Within PET-MAD (a learned potential), B hopping along Si³⁺-O-Si⁴⁺ at a rough Si(001)/SiO2 interface (across 1: Si-O-Si 115°) at +0.4% strain is found to have an energy after the jump minus energy before of -0.491 eV and a diffusion barrier of 0.774 eV.
C hopping along CH2(for O)-Si⁴⁺-CH2(for O) at a Si(110)/SiO2 interface, model D (around 31: Si-O-Si 158° and 132°) was studied in PET-MAD (a learned potential), where its energy after the jump minus energy before equals -3.79 eV and its diffusion barrier equals 1.39 eV.
O hopping along Si³⁺-Si³⁺-O at a Si(001)/SiO2 interface, model B (entry 2: Si-Si 2.26 Å, Si-O-Si 125°) with charge +2 was studied in r²SCAN (VASP, on a learned potential's structure), where its energy after the jump minus energy before equals 6.26 eV and its diffusion barrier equals 6.74 eV.
C hopping along O-Si⁴⁺-O in amorphous SiO2, model C (around 72: Si-O-Si 135° and 128°) was studied in PET-MAD (a learned potential), where its energy after the jump minus energy before equals 0.0633 eV and its diffusion barrier equals 2.69 eV.
Within PET-MAD (a learned potential), O hopping along Ge(for Si³⁺)-CH2(for O)-Si⁴⁺ in amorphous SiO2 with an oxygen vacancy (across 42: Si-O-Si 155°) at +4.0% strain is found to have an energy after the jump minus energy before of -0.693 eV and a diffusion barrier of 1.30 eV.
Within HSE06 (CP2K, on relaxed structures), B hopping along Si⁰-Ge(for Si¹⁺)-O at a Si(110)/SiO2 interface, model A (entry 77: Si-Si 2.39 Å, Si-O-Si 164°) is found to have an energy after the jump minus energy before of -1.48 eV and a diffusion barrier of 0 eV.
Pb hopping along Si¹⁺-Si¹⁺-O at a Si(111)/SiO2 interface, model A (entry 16: Si-Si 2.30 Å, Si-O-Si 135°) was studied in PET-MAD (a learned potential), where its energy after the jump minus energy before equals -0.397 eV and its diffusion barrier equals 3.44 eV.
the silicon atom jump along Si(0)-Si(III)-O at the interface between Si(001) and SiO$_2$ (model A, entry 2, with Si-Si distance 2.33 Å and Si-O-Si angle 124°) was studied in PET-MAD (a learned potential), where its energy after the jump minus energy before equals 0.248 eV and its diffusion barrier equals 1.09 eV.
Within PET-MAD (a learned potential), Se migration along O-Si⁴⁺-O in amorphous SiO$_2$ under -2.1% strain (model B, around site 16, Si-O-Si angles 124° and 129°) is found to have an energy after the jump minus energy before of -0.484 eV and a diffusion barrier of 0 eV.
Within HSE06 (CP2K, on a learned potential's structure), S hopping along Si²⁺-O-Si³⁺ at a Si(111)/SiO2 interface, model A (across 12: Si-O-Si 135°) is found to have an energy after the jump minus energy before of 0.231 eV and a diffusion barrier of 0.927 eV.
Si hopping along Ge(for Si²⁺)-O-Si²⁺ at a Si(001)/SiO2 interface, model A (across 10: Si-O-Si 139°) at +6.0% strain was studied in HSE, where its energy after the jump minus energy before equals 0.859 eV and its diffusion barrier equals 2.50 eV.